hydroxylated m-ZrO2(-111) surface with 4.5 nm⁻² of bridging OH, reaction O-Zr(OMe)3* + H2O → O-Zr(OH)(OMe)2* + MeOH (co-reactant's ligand exchange; following O-H* + Zr(OMe)4 → O-Zr(OMe)3* + MeOH; the grafted Zr is bonded to two O of the surface), 1.33 nm² cell by r²SCAN+rVV10 (remark: this method missed its lab check on barriers; a higher saddle may lie on the way; the barrier may be largely the molecule's release from another site) -> activation barrier (from the adsorbed state) 0.87 eV, transition-state energy (relative to the separated reactants) -0.28 eV, reverse barrier (from the adsorbed products) 0.32 eV, overall barrier (largest rise from any state to a later one, desorption included) 1.30 eV
amorphous Si3N4 substrate covered with NH2 at 4.3 per nm² and NH at 4.3 per nm², etch step (*N)2(*NH)Si(NH2) + HF(g) → (*N)(*NH)SiF(NH2) + *NH (HF breaking the Si-N back bond (to *N), with a neighbouring group of the surface as the proton's relay), at the Si that starts bonded to N at 1.71, N at 1.71, N at 1.81 and N at 1.85 Å, whose 1.85 Å bond breaks, 1.16 nm² cell by rev-vdW-DF2//r²SCAN+rVV10 (remark: r2SCAN+rVV10 missed its lab check on barriers; a higher saddle may lie on the way; its edge-sharing tetrahedra may be unusually reactive; one patch of a glass that a learned potential made; one site of one small amorphous model; the saddle covers only a later part of the step; the surface is metastable, as it has a lower form) -> activation barrier (from an intermediate) 1.03 eV, transition-state energy (relative to the separated reactants) -0.05 eV
H-covered 3C-SiC(001)-2×1, reaction NH2(g) + H* → NH3(g) (abstraction by a radical) at a surface Si atom, 1.52 nm² cell by r²SCAN+rVV10 (remark: this method missed its lab check on barriers; a higher saddle may lie on the way; an electron probably moves on adsorption; other bonds change too; the surface has already gained unpaired spins) -> activation barrier (from the adsorbed state) 1.79 eV
a-Si2N2O, reaction Si-O + CH3OH → Si-OCH3 + H-O of one molecule with one Si-O bond, at one 1.64 Å bond picked as typical, with the attacked Si bonded to 1 O and 3 N, and the leaving O to 2 Si at an angle of 114° to the bond by PBE0-D3(BJ) on r²SCAN+rVV10 geometries (remark: barely checked against measurements; a learned potential made the glass; other bonds change too; probably about 0.2 eV too low, to judge by coupled cluster on molecules; includes the molecule's move from another atom, where it may react more easily; the attacked bond doesn't fully break; a higher saddle may lie on the way) -> activation barrier (from the molecule's lowest state beside the bond) 1.87 eV
a-Al2SiO5, reaction Si-O + HCl → Si-Cl + H-O of one molecule with one Si-O bond, at one 1.57 Å bond picked for a low transition state, with the attacked Si bonded to 4 O, and the leaving O to 1 Si and 1 Al at an angle of 134° to the bond by r²SCAN on r²SCAN+rVV10 geometries (remark: barely checked against measurements; a learned potential made the glass; other bonds change too; probably about 0.2 eV too low, to judge by coupled cluster on molecules; the search is unsure in glasses with a metal; the attacked bond doesn't fully break) -> activation barrier (from the molecule's lowest state beside the bond) 0.61 eV
pristine monoclinic WO3(001), etch step ClF3(g) → ClF (on 1 O) + 2 F (each on 1 W) (ClF3 breaking its Cl-F bond), 1.08 nm² cell by RPBE//r²SCAN+rVV10 (remark: not checked against measurements; the saddle covers only part of the step; the saddle may be that of another motion) -> activation barrier (from the adsorbed state) 0.94 eV, transition-state energy (relative to the separated reactants) 0.96 eV, reverse barrier 1.08 eV
β-ZrF4 (100) surface, ligand transfer F* + SiCl4 → Cl* + SiFCl3, which hands Cl to a top Zr atom (originally bonded to 6 F; already with 1 Cl in place of as many F), 1.54 nm² cell by RPBE//r²SCAN+rVV10 (remark: r2SCAN+rVV10 missed its lab check on barriers) -> activation barrier (from the adsorbed state) 1.16 eV, transition-state energy (relative to the separated reactants) 1.82 eV, reverse barrier (from the adsorbed products) 0.88 eV, overall barrier (largest rise from any state to a later one, desorption included) 1.82 eV
clean m-HfO2(-111), reaction SiH3(NiPr2) → SiH3* + NiPr2* (dissociative adsorption), 1.31 nm² cell by r²SCAN+rVV10 (remark: this method missed its lab check on barriers; a higher saddle may lie on the way) -> activation barrier (from the adsorbed state) 0.07 eV, transition-state energy (relative to the separated reactants) -1.41 eV, reverse barrier 0.02 eV, overall barrier (largest rise from any state to a later one) 0.07 eV
rutile-type SnO2(110) fluorinated to 4.7 terminal F and 4.7 bridging F per square nanometer, etch step *SnF + *O + HF(g) + H2O(g) → *SnF-F + *O-H + H2O(g), where F is shared with Sn and Sn (HF splitting its H-F bond over SnF and O, with H2O as the proton's relay), 1.29 nm² cell by RPBE//r²SCAN+rVV10 (remark: not checked against measurements; a barrierless path may exist; a higher saddle may lie on the way; sensitive to the slab's thickness; the products lie above the transition state; the saddle covers only a later part of the step) -> activation barrier (from the start of the path) 0.28 eV, transition-state energy (relative to the separated reactants) 0.05 eV
Ge(110) surface with each topmost Ge atom bonded to one H atom, etch step (*Ge)(*GeH)GeBr2 → the surface without it + GeBr2(g) (GeBr2 leaving; once the site has reacted with 1 HBr), 1.36 nm² cell by r²SCAN+rVV10 (remark: this method missed its lab check on barriers) -> activation barrier 0.97 eV, reverse barrier (from the adsorbed products) 0.92 eV, overall barrier (largest rise from any state to a later one, desorption included) 0.97 eV
clean NiO(100), etch step CH3F(g) → CH3 (on 1 Ni) + F (on 1 Ni) (CH3F breaking its C-F bond), 1.38 nm² cell by HSE06-D3(BJ)//r²SCAN+rVV10 (remark: not checked against measurements; no Hubbard U) -> activation barrier (from the adsorbed state) 2.91 eV, transition-state energy (relative to the separated reactants) 2.56 eV, reverse barrier 0.52 eV, overall barrier (largest rise from any state to a later one) 2.91 eV
hydroxylated α-Al2O3(0001) surface bearing 15.3 bridging OH per nm², reaction O-H* + O-Al(OMe)2* → (O)2Al(OMe)* + MeOH (later ligand exchange; following O-H* + Al(OMe)3 → O-Al(OMe)2* + MeOH; the grafted Al is bonded to one O and two OH of the surface), 1.37 nm² cell by HSE06-D3(BJ)//r²SCAN+rVV10 (remark: r2SCAN+rVV10 missed its lab check on barriers) -> activation barrier 0.38 eV, reverse barrier (from the adsorbed products) 0.59 eV, overall barrier (largest rise from any state to a later one, desorption included) 0.72 eV